Calculations on BaCd2(AsO4)2 (space group R-3) with r2SCAN shifted to the HSE06 gap yield a refractive index at 589 nm (across c) of 1.87 and a refractive index at 589 nm (along c) of 1.88.